Calculated properties

formula & system & functional & ¹⁴N A-tensor eigenvalue of smallest magnitude [MHz] & ¹⁴N principal hyperfine coupling constant (middle by magnitude) [MHz] & largest-magnitude principal value of the ¹⁴N hyperfine tensor [MHz] & core-polarization contribution to the ¹⁴N isotropic hyperfine coupling constant [MHz] \\
\hline
aluminium nitride & Li$_{Al}$–Ga$_{Al}$ center, charge -1, spin 1/2, about Cs symmetry, nucleus: N with 3 Al at 1.82 to 1.85 Å and 1 Li at 1.95 Å, 3.31 Å from the atom with the most spin, mean of 2 alike & HSE06 & 0.98 & 0.98 & 6.78 & -1.79 \\
gallium mononitride & Sc$_{Ga}$–Li$_{Ga}$ center, charge -1, spin 1/2, about C1 symmetry, nucleus: N with 4 Ga at 1.95 to 1.96 Å, 2.99 Å from the atom with the most spin & HSE06 & 1.60 & 1.61 & 9.19 & -2.44 \\